Simulation summary

Q: What does rSCAN give for Al4AsP3 in P-43m, no. 215?
A: The conduction-band effective mass is 0.30 m_0.

Q: What does PBE+D3(BJ) give for InGaSe2 in Cm?
A: The volume per atom is 27 Å^3/atom.

Task: estimate the PET-OMat-S (machine-learned potential) result for a (11-20)-oriented surface of AsIn2Sb in P3m1, no. 156 (film thickness 9.0 Å).
Answer: γ_surf 0.3 J/m^2

Q: What does DFT-PBEsol give for a nanosheet of Hf3Se8Zr?
A: The electron affinity (EA) is 5.1 eV.

Task: estimate the DFT-PBE result for CaAlGa3O7 in P1 (remark: doubtful).
Answer: harmonic mean of the directional hole effective masses 1.790 m_0

Q: What does DFT-PBEsol give for Al2InN12Sc9 in C2/m, no. 12 (remark: doubtful)?
A: The conduction-band effective mass is 0.33 m_0.

Q: What does PET-MAD-S 1.6 (machine-learned potential) give for the (110) surface of HfTiN2 in P4/mmm (6.6 Å film)?
A: The γ_surf is 1.4 J/m^2.

Task: estimate the PW91 result for the (11-20) surface of CuPt-ordered In2PAs in R3m (4.2 Å film).
Answer: electron affinity (EA) 3.6 eV